compound & symmetry & system & functional & remark & specific surface energy [J m⁻²] \\
\hline
tetragonal Al$_2$NbNi (100) surface & I$\bar{4}$m2, no. 119 & 3.8 Å film & DFT (PBE) & doubtful: it includes the strain energy of another functional's geometry & 1.71 \\
orthorhombic CGe$_3$Si$_2$ (100) surface & Imm2, no. 44 & 5.5 Å film & PW91 & doubtful: it includes the strain energy of another functional's geometry & 1.11 \\